Computed values

## Hf2Cr3Co intermetallic (C2/m)
r²SCAN results
mean Bader charge (Hf): 1.19 e
mean Bader charge (Cr): -0.36 e
mean Bader charge (Co): -1.31 e

## strontium vanadium oxide SrV4O10 (P-1)
r2SCAN+U results
magnetisation: 0.12 T

## K2U3Te4O18 (P-1)
r²SCAN results
nearest neighbours (U–O): 1.82 Å
nearest neighbours (Te–O): 1.85 Å
nearest neighbours (K–O): 2.70 Å

## zirconium selenide ZrSe2 (P6_3/mmc)
r2SCAN+rVV10 results
nearest neighbours (Zr–Se): 2.68 Å

## TlFe3(SO4)2(OH)6 (R-3m)
r2SCAN+U results
Curie Weiss temperature: -421 K
measured: Curie-Weiss temperature -813 K (jarosite)

## VTeSe (P-1)
HSE06 results
computed band gap: 0.00 eV

## C16H13BrFN3O2S (P-1)
r2SCAN+rVV10 results
field gradient Vzz (S): 5.53 ×10²¹ V/m²
field gradient's asymmetry (S): 0.35
quadrupole coupling size (S): 9.28 MHz
highest NQR line (S): 4.73 MHz
field gradient Vzz (Br): 72.8 ×10²¹ V/m²
field gradient's asymmetry (Br): 0.06

## Ca2Ir3Ga intermetallic (R-3m)
r²SCAN results
volume: 17.8 Å³ per atom

## rubidium lead copper sulfide RbPbCuS2 (P2/c)
r2SCAN with spin–orbit coupling results
valence spin splitting: 0.00 meV
valence spin splitting coefficient α: 0.00 eV Å
conduction spin splitting: 0.00 meV
conduction spin splitting coefficient α: 0.00 eV Å

## NbW2Mo8 (C2/m)
r²SCAN results
permittivity at 633 nm (ε1): -0.48
permittivity at 633 nm (ε2): 31

## ScIrIn intermetallic (P-62m)
r²SCAN results
mean Bader basin volume (Sc): 10.9 Å³
mean Bader basin volume (Ir): 25.7 Å³
mean Bader basin volume (In): 19.2 Å³

## lanthanum rhodium palladium germanide La2Rh3PdGe4 (P-4m2)
r²SCAN results
remark: elastically unstable
density: 8.67 g/cm³

## silver platinum fluoride AgPtF6 (C2/c)
r²SCAN results
bulk over shear modulus: 3.60
longitudinal sound speed: 2.95 km/s
transverse sound speed: 1.33 km/s
mean sound speed: 1.50 km/s
Debye temperature: 188 K
minimum lattice thermal conductivity: 0.55 W/(m K)

## Na2PbVCl8 (P2/m)
HSE06 results
computed band gap: 0.73 eV

## vanadium oxide VO (Pmmn)
GW (G0W0 from r2SCAN) results
computed band gap: 2.34 eV

## strontium iridium oxide Sr3Ir2O9 (R-3c)
r2SCAN shifted to the HSE06 gap results
refractive index at long wavelengths: 2.48
electronic permittivity: 6.16
refractive index at 589 nm: 3.04
birefringence at long wavelengths: 0.060
birefringence at 589 nm: 0.374
onset of direct absorption at 1 per μm: 2.25 eV